Computed values

Crystal & Space group & Case & Theory & Remark & Result \\
\hline
B₇P₂Bi₃Sb₂ & R3m, no. 160 & under 2.5 GPa pressure & DFT-PBEsol & - & minimum optical phonon frequency ω_min at the Γ point (imaginary modes negative) 41.00 1/cm \\
Mo4Si3Ge & C2/m & - & DFT-HSE06 & doubtful: it includes the strain energy of another functional's geometry & formation energy from the elements -0.12 eV per atom \\